Computed values

Task: estimate the DFT-PBEsol result for GaAl3As4 [R3m] (-3% biaxial strain in the (0001) plane, other dimensions held).
Answer: calculated band gap E_g 1.03 eV
Experiment gives unstrained Ga0.25Al0.75As (alloy, F-43m) a band gap of 2.0 eV (300 K, indirect, Schottky barrier photoresponse).

Task: estimate the LDA+SOC result for tetragonal carbon ditelluride (CTe2) [P42/mnm] (pressurized to 2 GPa) (remark: doubtful: the gap is so narrow that the bands may be inverted).
Answer: harmonic average of the effective mass of holes over crystal directions 0.732 m0

Task: estimate the DFT-r2SCAN result for triclinic B2Cu2SSe3 [P1].
Answer: harmonic average of the effective mass of holes over crystal directions 0.432 m0

Task: estimate the RPA@r²SCAN result for B2 PtTi.
Answer: ΔH_f -0.79 eV atom⁻¹

Task: estimate the DFT-r2SCAN result for tetragonal Co2IrNi [I4/mmm] (remark: doubtful: a missing or small moment may come from starting with too little spin, or none).
Answer: lattice constant a 3.543 Å, cell length c 7.138 Å, theoretical density 13.67 g/cm3 and mean NN distance 2.505 Å

Q: What does DFT-HSE06 give for CdZnTe2 [Pna21] (-2.4% uniaxial strain along [001])?
A: The calculated band gap E_g is 1.91 eV.

Task: estimate the DFT-r2SCAN result for rhombohedral Co3GaHf2 [R-3m].
Answer: theoretical density 12.12 g/cm3, mean NN distance 2.525 Å, lattice constant a 4.995 Å, cell length c 11.48 Å and Hf-site bond length averaged over the 16 nearest neighbours 2.901 Å

Q: What does DFT (LDA) give for orthorhombic Co2Ge3Hf2Si [Amm2] (remark: doubtful: it includes the strain energy of another functional's geometry)?
A: The ΔH_f is -0.44 eV atom⁻¹.

Q: What does DFT-r2SCAN give for orthorhombic AuCuHf2Sc4 [Pmmm] (sheared by +4.5% between the [010] and [001] axes)?
A: The mean NN distance is 2.913 Å, the minimum first-shell distance around Au is 2.853 Å and the d_max from Au to its first coordination shell is 3.204 Å.

Q: What does SevenNet-l3i5 (machine-learned potential) give for rhombohedral CrF6Sb [R-3]?
A: The G_H is 17.47 GPa, the E_VRH is 36.74 GPa, the elastic constant C11 is 33.12 GPa, the elastic constant C12 is -9.35 GPa, the elastic constant C13 is 11.84 GPa and the elastic constant C33 is 43.96 GPa.

Task: estimate the DFT-HSE06 result for rhombohedral Ga2Mg3O6 [R3m].
Answer: ΔH_f -2.38 eV atom⁻¹

Q: What does MACE-MPA-0 (machine-learned potential) give for orthorhombic AsGa5N2P2 [Imm2] (-1% uniaxial deformation along [010])?
A: The atomic volume is 17.2 Å³/atom.